Calculated properties

Crystal, System, Method, Remark, Result
amorphous oxide with a metal composition of In:Ga:Zn = 2:1:1, "O atom (neighbours Ga at 1.89 Å (which has 5 O), In at 2.14 Å (6 O), In at 2.18 Å (6 O), In at 2.48 Å (6 O)), quenched, defect-free, sample ID 8, 1 eV broadening applied, energy calibrant: measured ZnO peak", r²SCAN with half a core hole, such values missed their lab check; a learned potential made the glass, O K-edge absorption onset at a cross section of 0.25 Mb 531.88 eV; normalized first moment of the O K-edge XAS spectrum over 528–548 eV 538.63 eV; energy of the 1st of 3 peaks in the oxygen K-edge X-ray absorption spectrum 533.9 eV; energy of the 2nd of 3 peaks in the O K-edge XANES 536.4 eV; O K-edge XANES peak position (peak 3 of 3) 539.0 eV
amorphous indium-gallium oxide (2:1 In:Ga), "mean spectrum of 8 random O atoms, quenched, defect-free, sample ID 7, 1 eV broadening applied, energy calibrant: measured ZnO peak", LAK with a full core hole on r²SCAN geometries, such values missed their lab check; a learned potential made the glass, O K-edge absorption onset at a cross section of 0.25 Mb 531.80 eV; normalized first moment of the O K-edge XAS spectrum over 528–548 eV 538.41 eV; energy of the 1st of 2 peaks in the oxygen K-edge X-ray absorption spectrum 533.8 eV; energy of the 2nd of 2 peaks in the O K-edge XANES 538.5 eV
low-density a-InGaZnO4 model with ρ = 4.75 g·cm⁻³, "O atom (neighbours Ga at 1.84 Å (which has 4 O), In at 2.09 Å (4 O), In at 2.14 Å (5 O); 2.75 Å from the defect) at an O vacancy (charge +2; the missing O was bonded to 2 In and 1 Ga; nearest metals In at 2.1 Å, In at 2.3 Å, Ga at 2.7 Å, Ga at 3.3 Å and Ga at 3.9 Å), broadening = 1 eV, energy calibrated to expt. ZnO peak", r²SCAN with a full core hole, such values missed their lab check; a learned potential made the glass, O K-edge absorption onset at a cross section of 0.25 Mb 531.54 eV; normalized first moment of the O K-edge XAS spectrum over 528–548 eV 538.38 eV; energy of the 1st of 3 peaks in the oxygen K-edge X-ray absorption spectrum 533.7 eV; energy of the 2nd of 3 peaks in the O K-edge XANES 537.5 eV; O K-edge XANES peak position (peak 3 of 3) 547.4 eV
amorphous indium-gallium oxide (1:2 In:Ga), "O atom (neighbours Ga at 1.79 Å (which has 4 O), Ga at 1.83 Å (4 O), In at 2.08 Å (5 O)), quenched, defect-free, sample ID 7, 1 eV broadening applied, energy calibrant: measured ZnO peak", LAK with a full core hole on r²SCAN geometries, such values missed their lab check; a learned potential made the glass, O K-edge absorption onset at a cross section of 0.25 Mb 532.91 eV; normalized first moment of the O K-edge XAS spectrum over 528–548 eV 538.99 eV; energy of the 1st of 3 peaks in the oxygen K-edge X-ray absorption spectrum 535.0 eV; energy of the 2nd of 3 peaks in the O K-edge XANES 537.4 eV; O K-edge XANES peak position (peak 3 of 3) 545.0 eV
amorphous indium-zinc oxide (2:1 In:Zn), "O atom (of a hydroxyl; neighbours In at 2.18 Å (which has 5 O), In at 2.30 Å (6 O), In at 2.63 Å (6 O); H at 0.978 Å; 0.98 Å from the defect) at interstitial H (charge +1; as a hydroxyl; nearest metals Zn at 2.7 Å, In at 2.7 Å, In at 2.9 Å, Zn at 3.0 Å and In at 3.2 Å), broadening = 1 eV, energy calibrated to expt. ZnO peak", r²SCAN with half a core hole, such values missed their lab check; a learned potential made the glass, O K-edge absorption onset at a cross section of 0.25 Mb 533.16 eV; normalized first moment of the O K-edge XAS spectrum over 528–548 eV 539.37 eV; energy of the 1st of 2 peaks in the oxygen K-edge X-ray absorption spectrum 534.7 eV; energy of the 2nd of 2 peaks in the O K-edge XANES 539.3 eV
amorphous In-Zn oxide (In:Zn = 1:3), O atom (of those within 4 Å) whose 1s level changes most at an O vacancy (charge +2), r²SCAN with half a core hole, such values missed their lab check; a learned potential made the glass; some sites include a lasting rearrangement of the glass, "mean O K-edge absorption onset over 34 sites (cross-section threshold 0.25 Mb, 1 eV broadening, calibrated to the measured ZnO peak) 531.37 eV; lower end of the range of oxygen K-edge onsets across 34 sites (defined at 0.25 Mb, 1 eV spectral broadening, energy axis calibrated with the measured ZnO peak) 530.68 eV; O K-edge XANES onset energy (maximum across 34 sites, 0.25 Mb cross-section criterion, 1 eV broadening, energy scale aligned with the measured ZnO peak) 531.89 eV; variability (1 SD) of the O K-edge absorption threshold across 34 sites 0.29 eV; mean O K-edge leading-edge position at 0.25 Mb for the 8 sites with 2 In and 2 Zn in the first coordination shell (1 eV broadening, calibrated to the experimental ZnO peak position) 531.30 eV; mean O K-edge leading-edge position at 0.25 Mb for the 14 sites with 1 In and 3 Zn in the first coordination shell (1 eV broadening, calibrated to the experimental ZnO peak position) 531.53 eV"
amorphous oxide with a metal composition of In:Ga:Zn = 5:1:6, "O atom (neighbours Zn at 2.01 Å (which has 5 O), In at 2.13 Å (5 O), In at 2.15 Å (6 O), In at 2.55 Å (5 O)), quenched, defect-free, sample ID 6, 1 eV broadening applied, energy calibrant: measured ZnO peak", r²SCAN with a full core hole, such values missed their lab check; a learned potential made the glass, O K-edge absorption onset at a cross section of 0.25 Mb 531.64 eV; normalized first moment of the O K-edge XAS spectrum over 528–548 eV 538.02 eV; energy of the 1st of 3 peaks in the oxygen K-edge X-ray absorption spectrum 533.6 eV; energy of the 2nd of 3 peaks in the O K-edge XANES 537.2 eV; O K-edge XANES peak position (peak 3 of 3) 539.3 eV
amorphous oxide with a metal composition of In:Ga:Zn = 2:3:1, "O atom (neighbours Ga at 1.96 Å (which has 5 O), In at 2.10 Å (6 O), In at 2.28 Å (6 O), In at 2.37 Å (6 O)), quenched, defect-free, sample ID 3, 1 eV broadening applied, energy calibrant: measured ZnO peak", r²SCAN with a full core hole, such values missed their lab check; a learned potential made the glass, O K-edge absorption onset at a cross section of 0.25 Mb 531.87 eV; normalized first moment of the O K-edge XAS spectrum over 528–548 eV 538.38 eV; energy of the 1st of 3 peaks in the oxygen K-edge X-ray absorption spectrum 533.4 eV; energy of the 2nd of 3 peaks in the O K-edge XANES 536.3 eV; O K-edge XANES peak position (peak 3 of 3) 538.5 eV
amorphous oxide with a metal composition of In:Ga:Zn = 4:2:3, "O atom (neighbours Ga at 1.83 Å (which has 4 O), Zn at 1.96 Å (4 O), In at 2.10 Å (5 O)), quenched, defect-free, sample ID 6, 1 eV broadening applied, energy calibrant: measured ZnO peak", r²SCAN with half a core hole, such values missed their lab check; a learned potential made the glass, O K-edge absorption onset at a cross section of 0.25 Mb 531.93 eV; normalized first moment of the O K-edge XAS spectrum over 528–548 eV 538.75 eV; energy of the 1st of 4 peaks in the oxygen K-edge X-ray absorption spectrum 535.3 eV; energy of the 2nd of 4 peaks in the O K-edge XANES 538.2 eV; O K-edge XANES peak position (peak 3 of 4) 540.8 eV; oxygen K-edge absorption peak energy (4th of 4 peaks) 545.1 eV
amorphous oxide with a metal composition of In:Ga:Zn = 2:2:1, "O atom (of a hydroxyl; neighbours Ga at 1.83 Å (which has 4 O), In at 2.18 Å (5 O); H at 0.986 Å; 0.99 Å from the defect) at interstitial H (charge +1; as a hydroxyl; nearest metals Ga at 2.3 Å, Ga at 2.5 Å, Zn at 2.6 Å, In at 2.7 Å and Zn at 3.2 Å), broadening = 1 eV, energy calibrated to expt. ZnO peak", LAK with a full core hole on r²SCAN geometries, such values missed their lab check; a learned potential made the glass, O K-edge absorption onset at a cross section of 0.25 Mb 533.59 eV; normalized first moment of the O K-edge XAS spectrum over 528–548 eV 539.60 eV; E_peak of the O K-edge absorption (single peak) 539.3 eV
amorphous oxide with a metal composition of In:Ga:Zn = 1:3:6, "O atom (neighbours Ga at 1.92 Å (which has 5 O), Zn at 1.97 Å (5 O), Zn at 1.98 Å (4 O), Zn at 2.08 Å (4 O)), quenched, defect-free, sample ID 5, 1 eV broadening applied, energy calibrant: measured ZnO peak", r²SCAN with a full core hole, such values missed their lab check; a learned potential made the glass, O K-edge absorption onset at a cross section of 0.25 Mb 532.41 eV; normalized first moment of the O K-edge XAS spectrum over 528–548 eV 538.70 eV; energy of the 1st of 3 peaks in the oxygen K-edge X-ray absorption spectrum 534.4 eV; energy of the 2nd of 3 peaks in the O K-edge XANES 538.2 eV; O K-edge XANES peak position (peak 3 of 3) 540.5 eV
amorphous oxide with a metal composition of In:Ga:Zn = 10:1:1, "O atom (neighbours In at 2.01 Å (which has 5 O), In at 2.08 Å (6 O); 3.85 Å from the defect) at an O vacancy (charge +2; the missing O was bonded to 2 In and 1 Ga; nearest metals Ga at 1.3 Å, In at 2.4 Å, In at 2.5 Å, Zn at 2.9 Å and In at 3.3 Å), broadening = 1 eV, energy calibrated to expt. ZnO peak", r²SCAN with half a core hole, such values missed their lab check; a learned potential made the glass; includes a lasting rearrangement of the glass, O K-edge absorption onset at a cross section of 0.25 Mb 530.20 eV; normalized first moment of the O K-edge XAS spectrum over 528–548 eV 538.11 eV; energy of the 1st of 4 peaks in the oxygen K-edge X-ray absorption spectrum 532.8 eV; energy of the 2nd of 4 peaks in the O K-edge XANES 534.7 eV; O K-edge XANES peak position (peak 3 of 4) 541.1 eV; oxygen K-edge absorption peak energy (4th of 4 peaks) 544.7 eV
amorphous gallium-zinc oxide (1:1 Ga:Zn), "O atom (neighbours Ga at 1.81 Å (which has 4 O), Zn at 1.85 Å (4 O), Zn at 1.91 Å (4 O)), quenched, defect-free, sample ID 8, 1 eV broadening applied, energy calibrant: measured ZnO peak", r²SCAN with half a core hole, such values missed their lab check; a learned potential made the glass, O K-edge absorption onset at a cross section of 0.25 Mb 532.21 eV; normalized first moment of the O K-edge XAS spectrum over 528–548 eV 539.34 eV; energy of the 1st of 3 peaks in the oxygen K-edge X-ray absorption spectrum 536.7 eV; energy of the 2nd of 3 peaks in the O K-edge XANES 540.3 eV; O K-edge XANES peak position (peak 3 of 3) 543.1 eV
amorphous In-Ga-Zn oxide (In:Ga:Zn = 1:1:2), "O atom (neighbours Zn at 1.95 Å (which has 4 O), Zn at 1.99 Å (5 O), Zn at 2.06 Å (5 O), In at 2.16 Å (6 O)), defect-free, quenched sample 6, 1 eV broadening, energy scale calibrated to ZnO's measured peak", r²SCAN with half a core hole, such values missed their lab check; a learned potential made the glass, O K-edge absorption onset at a cross section of 0.25 Mb 531.75 eV; normalized first moment of the O K-edge XAS spectrum over 528–548 eV 539.12 eV; energy of the 1st of 4 peaks in the oxygen K-edge X-ray absorption spectrum 533.8 eV; energy of the 2nd of 4 peaks in the O K-edge XANES 537.9 eV; O K-edge XANES peak position (peak 3 of 4) 541.1 eV; oxygen K-edge absorption peak energy (4th of 4 peaks) 542.9 eV
amorphous In-Ga-Zn oxide (In:Ga:Zn = 1:3:2), "O atom (neighbours Ga at 1.93 Å (which has 4 O), Zn at 2.01 Å (4 O), In at 2.18 Å (6 O), In at 2.20 Å (6 O)), defect-free, quenched sample 8, 1 eV broadening, energy scale calibrated to ZnO's measured peak", r²SCAN with half a core hole, such values missed their lab check; a learned potential made the glass, O K-edge absorption onset at a cross section of 0.25 Mb 532.32 eV; normalized first moment of the O K-edge XAS spectrum over 528–548 eV 538.84 eV; energy of the 1st of 3 peaks in the oxygen K-edge X-ray absorption spectrum 534.4 eV; energy of the 2nd of 3 peaks in the O K-edge XANES 536.4 eV; O K-edge XANES peak position (peak 3 of 3) 538.5 eV
amorphous indium-zinc oxide (1:5 In:Zn), "O atom (neighbours Zn at 1.89 Å (which has 4 O), Zn at 1.96 Å (4 O), Zn at 2.00 Å (5 O), Zn at 2.18 Å (5 O)), quenched, defect-free, sample ID 4, 1 eV broadening applied, energy calibrant: measured ZnO peak", r²SCAN with a full core hole, such values missed their lab check; a learned potential made the glass, O K-edge absorption onset at a cross section of 0.25 Mb 531.99 eV; normalized first moment of the O K-edge XAS spectrum over 528–548 eV 538.58 eV; energy of the 1st of 3 peaks in the oxygen K-edge X-ray absorption spectrum 535.4 eV; energy of the 2nd of 3 peaks in the O K-edge XANES 538.4 eV; O K-edge XANES peak position (peak 3 of 3) 543.9 eV
amorphous indium-zinc oxide (5:1 In:Zn), "O atom (neighbours Zn at 1.90 Å (which has 4 O), In at 2.09 Å (6 O), In at 2.22 Å (6 O)), quenched, defect-free, sample ID 6, 1 eV broadening applied, energy calibrant: measured ZnO peak", r²SCAN with a full core hole, such values missed their lab check; a learned potential made the glass, O K-edge absorption onset at a cross section of 0.25 Mb 531.03 eV; normalized first moment of the O K-edge XAS spectrum over 528–548 eV 538.05 eV; energy of the 1st of 3 peaks in the oxygen K-edge X-ray absorption spectrum 533.3 eV; energy of the 2nd of 3 peaks in the O K-edge XANES 536.4 eV; O K-edge XANES peak position (peak 3 of 3) 538.9 eV
amorphous gallium-zinc oxide (1:5 Ga:Zn), "O atom (neighbours Zn at 1.87 Å (which has 4 O), Zn at 1.89 Å (4 O), Zn at 1.90 Å (4 O)), quenched, defect-free, sample ID 3, 1 eV broadening applied, energy calibrant: measured ZnO peak", r²SCAN with half a core hole, such values missed their lab check; a learned potential made the glass, O K-edge absorption onset at a cross section of 0.25 Mb 531.57 eV; normalized first moment of the O K-edge XAS spectrum over 528–548 eV 538.89 eV; energy of the 1st of 3 peaks in the oxygen K-edge X-ray absorption spectrum 535.4 eV; energy of the 2nd of 3 peaks in the O K-edge XANES 542.0 eV; O K-edge XANES peak position (peak 3 of 3) 544.1 eV
amorphous gallium-zinc oxide (2:1 Ga:Zn), "O atom (neighbours Ga at 1.83 Å (which has 4 O), Ga at 1.84 Å (4 O), Zn at 1.94 Å (4 O); 2.25 Å from the defect) at an O vacancy (charge 0; the missing O was bonded to 2 Ga and 1 Zn; nearest metals Ga at 1.4 Å, Ga at 1.7 Å, Zn at 2.3 Å, Ga at 3.1 Å and Ga at 3.1 Å), broadening = 1 eV, energy calibrated to expt. ZnO peak", LAK with a full core hole on r²SCAN geometries, such values missed their lab check; a learned potential made the glass, O K-edge absorption onset at a cross section of 0.25 Mb 532.63 eV; normalized first moment of the O K-edge XAS spectrum over 528–548 eV 538.85 eV; energy of the 1st of 2 peaks in the oxygen K-edge X-ray absorption spectrum 535.3 eV; energy of the 2nd of 2 peaks in the O K-edge XANES 545.9 eV
amorphous oxide with a metal composition of In:Ga:Zn = 3:1:1, "O atom (neighbours Ga at 2.04 Å (which has 5 O), In at 2.14 Å (5 O), Zn at 2.18 Å (4 O), In at 2.29 Å (6 O); 2.96 Å from the defect) at an O vacancy (charge +2; the missing O was bonded to 4 In; nearest metals In at 2.2 Å, In at 2.6 Å, In at 2.7 Å, In at 3.1 Å and In at 3.6 Å), broadening = 1 eV, energy calibrated to expt. ZnO peak", LAK with a full core hole on r²SCAN geometries, such values missed their lab check; a learned potential made the glass, O K-edge absorption onset at a cross section of 0.25 Mb 531.51 eV; normalized first moment of the O K-edge XAS spectrum over 528–548 eV 537.97 eV; energy of the 1st of 3 peaks in the oxygen K-edge X-ray absorption spectrum 533.7 eV; energy of the 2nd of 3 peaks in the O K-edge XANES 536.9 eV; O K-edge XANES peak position (peak 3 of 3) 543.7 eV
amorphous oxide with a metal composition of In:Ga:Zn = 1:1:4, "O atom (neighbours Zn at 1.89 Å (which has 4 O), Zn at 1.94 Å (4 O), Zn at 1.95 Å (4 O)), quenched, defect-free, sample ID 6, 1 eV broadening applied, energy calibrant: measured ZnO peak", r²SCAN with half a core hole, such values missed their lab check; a learned potential made the glass, O K-edge absorption onset at a cross section of 0.25 Mb 531.66 eV; normalized first moment of the O K-edge XAS spectrum over 528–548 eV 538.80 eV; energy of the 1st of 4 peaks in the oxygen K-edge X-ray absorption spectrum 534.3 eV; energy of the 2nd of 4 peaks in the O K-edge XANES 536.0 eV; O K-edge XANES peak position (peak 3 of 4) 540.8 eV; oxygen K-edge absorption peak energy (4th of 4 peaks) 546.5 eV
amorphous In-Ga-Zn oxide (In:Ga:Zn = 5:1:3), "O atom (neighbours Zn at 2.00 Å (which has 4 O), In at 2.18 Å (6 O), In at 2.22 Å (6 O), In at 2.25 Å (5 O)), defect-free, quenched sample 5, 1 eV broadening, energy scale calibrated to ZnO's measured peak", r²SCAN with a full core hole, such values missed their lab check; a learned potential made the glass, O K-edge absorption onset at a cross section of 0.25 Mb 531.28 eV; normalized first moment of the O K-edge XAS spectrum over 528–548 eV 538.28 eV; energy of the 1st of 2 peaks in the oxygen K-edge X-ray absorption spectrum 532.7 eV; energy of the 2nd of 2 peaks in the O K-edge XANES 538.1 eV
amorphous indium-zinc oxide (1:1 In:Zn), "O atom (neighbours In at 2.05 Å (which has 5 O), Zn at 2.16 Å (5 O), In at 2.18 Å (6 O), In at 2.22 Å (6 O)), quenched, defect-free, sample ID 6, 1 eV broadening applied, energy calibrant: measured ZnO peak", r²SCAN with half a core hole, such values missed their lab check; a learned potential made the glass, O K-edge absorption onset at a cross section of 0.25 Mb 531.40 eV; normalized first moment of the O K-edge XAS spectrum over 528–548 eV 538.47 eV; energy of the 1st of 4 peaks in the oxygen K-edge X-ray absorption spectrum 533.8 eV; energy of the 2nd of 4 peaks in the O K-edge XANES 537.8 eV; O K-edge XANES peak position (peak 3 of 4) 540.6 eV; oxygen K-edge absorption peak energy (4th of 4 peaks) 544.5 eV
amorphous Ga2O3, "O atom (neighbours Ga at 1.85 Å (which has 4 O), Ga at 1.86 Å (4 O), Ga at 1.92 Å (5 O)), quenched, defect-free, sample ID 5, 1 eV broadening applied, energy calibrant: measured ZnO peak", r²SCAN with half a core hole, such values missed their lab check; a learned potential made the glass, O K-edge absorption onset at a cross section of 0.25 Mb 533.25 eV; normalized first moment of the O K-edge XAS spectrum over 528–548 eV 539.28 eV; energy of the 1st of 2 peaks in the oxygen K-edge X-ray absorption spectrum 535.3 eV; energy of the 2nd of 2 peaks in the O K-edge XANES 538.5 eV
amorphous oxide with a metal composition of In:Ga:Zn = 1:4:1, "O atom (of a hydroxyl; neighbours Ga at 1.85 Å (which has 4 O), In at 2.11 Å (5 O); H at 1.020 Å; 1.02 Å from the defect) at interstitial H (charge +1; as a hydroxyl; nearest metals In at 2.4 Å, Ga at 2.5 Å, Ga at 2.6 Å, Ga at 2.8 Å and Ga at 3.0 Å), broadening = 1 eV, energy calibrated to expt. ZnO peak", LAK with a full core hole on r²SCAN geometries, such values missed their lab check; a learned potential made the glass, O K-edge absorption onset at a cross section of 0.25 Mb 533.61 eV; normalized first moment of the O K-edge XAS spectrum over 528–548 eV 539.82 eV; energy of the 1st of 3 peaks in the oxygen K-edge X-ray absorption spectrum 536.4 eV; energy of the 2nd of 3 peaks in the O K-edge XANES 539.9 eV; O K-edge XANES peak position (peak 3 of 3) 543.1 eV
amorphous gallium-zinc oxide (1:2 Ga:Zn), "O atom (neighbours Ga at 1.82 Å (which has 4 O), Zn at 1.92 Å (4 O), Zn at 1.94 Å (4 O)), quenched, defect-free, sample ID 3, 1 eV broadening applied, energy calibrant: measured ZnO peak", r²SCAN with half a core hole, such values missed their lab check; a learned potential made the glass, O K-edge absorption onset at a cross section of 0.25 Mb 532.17 eV; normalized first moment of the O K-edge XAS spectrum over 528–548 eV 538.93 eV; E_peak of the O K-edge absorption (single peak) 537.2 eV
amorphous In-Ga-Zn oxide (In:Ga:Zn = 2:1:3), "O atom (neighbours Ga at 1.88 Å (which has 5 O), Zn at 2.02 Å (5 O), In at 2.21 Å (6 O), In at 2.38 Å (4 O); 3.44 Å from the defect) at an O vacancy (charge 0; the missing O was bonded to 1 In, 1 Ga and 2 Zn; nearest metals Zn at 1.7 Å, In at 1.7 Å, Ga at 2.0 Å, Zn at 2.4 Å and Zn at 3.5 Å), 1 eV broadening, energy scale calibrated to ZnO's measured peak", r²SCAN with a full core hole, such values missed their lab check; a learned potential made the glass; it may ionize in a larger cell; includes a lasting rearrangement of the glass, O K-edge absorption onset at a cross section of 0.25 Mb 531.87 eV; normalized first moment of the O K-edge XAS spectrum over 528–548 eV 538.41 eV; energy of the 1st of 3 peaks in the oxygen K-edge X-ray absorption spectrum 534.3 eV; energy of the 2nd of 3 peaks in the O K-edge XANES 537.7 eV; O K-edge XANES peak position (peak 3 of 3) 546.5 eV
amorphous In-Ga oxide (In:Ga = 1:5), "O atom (neighbours Ga at 1.84 Å (which has 4 O), Ga at 1.88 Å (6 O), Ga at 1.98 Å (6 O)), defect-free, quenched sample 3, rearranged to a lower form, 1 eV broadening, energy scale calibrated to ZnO's measured peak", r²SCAN with half a core hole, such values missed their lab check; a learned potential made the glass, O K-edge absorption onset at a cross section of 0.25 Mb 532.81 eV; normalized first moment of the O K-edge XAS spectrum over 528–548 eV 539.80 eV; energy of the 1st of 3 peaks in the oxygen K-edge X-ray absorption spectrum 535.2 eV; energy of the 2nd of 3 peaks in the O K-edge XANES 540.2 eV; O K-edge XANES peak position (peak 3 of 3) 541.8 eV
amorphous oxide with a metal composition of In:Ga:Zn = 2:1:2, "O atom (neighbours Ga at 1.98 Å (which has 5 O), Zn at 2.00 Å (4 O), In at 2.10 Å (5 O), Zn at 2.13 Å (5 O)), quenched, defect-free, sample ID 6, 1 eV broadening applied, energy calibrant: measured ZnO peak", r²SCAN with a full core hole, such values missed their lab check; a learned potential made the glass, O K-edge absorption onset at a cross section of 0.25 Mb 531.77 eV; normalized first moment of the O K-edge XAS spectrum over 528–548 eV 538.66 eV; energy of the 1st of 3 peaks in the oxygen K-edge X-ray absorption spectrum 535.0 eV; energy of the 2nd of 3 peaks in the O K-edge XANES 540.3 eV; O K-edge XANES peak position (peak 3 of 3) 546.3 eV
amorphous oxide with a metal composition of In:Ga:Zn = 3:2:1, "O atom (neighbours In at 2.08 Å (which has 4 O), In at 2.10 Å (6 O), In at 2.11 Å (5 O), In at 2.23 Å (6 O); 2.82 Å from the defect) at an O vacancy (charge +2; the missing O was bonded to 4 In; nearest metals In at 2.4 Å, In at 2.6 Å, In at 2.6 Å, In at 2.7 Å and Ga at 3.8 Å), broadening = 1 eV, energy calibrated to expt. ZnO peak", r²SCAN with half a core hole, such values missed their lab check; a learned potential made the glass, O K-edge absorption onset at a cross section of 0.25 Mb 531.56 eV; normalized first moment of the O K-edge XAS spectrum over 528–548 eV 538.92 eV; energy of the 1st of 3 peaks in the oxygen K-edge X-ray absorption spectrum 534.1 eV; energy of the 2nd of 3 peaks in the O K-edge XANES 537.1 eV; O K-edge XANES peak position (peak 3 of 3) 540.3 eV
amorphous In-Ga oxide (In:Ga = 3:1), O atom (of those within 4 Å) whose 1s level changes most at an O vacancy (charge 0), r²SCAN with half a core hole, such values missed their lab check; a learned potential made the glass; some sites may ionize in a larger cell; some sites aren't minima in HSE06; some sites include a lasting rearrangement of the glass, "mean O K-edge leading-edge position at 0.25 Mb for the 3 sites with 3 In and 1 Ga in the first coordination shell (1 eV broadening, calibrated to the experimental ZnO peak position) 531.45 eV; mean O K-edge NEXAFS onset of the 5 sites having 4 In as bonded neighbours (threshold of 0.25 Mb, spectra broadened by 1 eV and calibrated to the experimental peak of ZnO) 530.89 eV; mean O K-edge leading-edge position at 0.25 Mb for the 3 sites with 1 In and 2 Ga in the first coordination shell (1 eV broadening, calibrated to the experimental ZnO peak position) 531.71 eV; O K-edge XAS centroid (528–548 eV, 1 eV broadening, calibrated to the measured ZnO peak, averaged over 28 sites) 538.41 eV; lowest O K-edge XAS centroid among 28 sites (528–548 eV window, 1 eV broadening, aligned to the experimental peak of ZnO) 537.65 eV"
amorphous gallium-zinc oxide (5:1 Ga:Zn), "O atom (neighbours Ga at 1.89 Å (which has 5 O), Ga at 1.96 Å (6 O), Ga at 1.98 Å (5 O), Ga at 2.04 Å (5 O)), quenched, defect-free, sample ID 8, 1 eV broadening applied, energy calibrant: measured ZnO peak", r²SCAN with half a core hole, such values missed their lab check; a learned potential made the glass, O K-edge absorption onset at a cross section of 0.25 Mb 533.39 eV; normalized first moment of the O K-edge XAS spectrum over 528–548 eV 539.86 eV; energy of the 1st of 3 peaks in the oxygen K-edge X-ray absorption spectrum 535.4 eV; energy of the 2nd of 3 peaks in the O K-edge XANES 539.8 eV; O K-edge XANES peak position (peak 3 of 3) 543.1 eV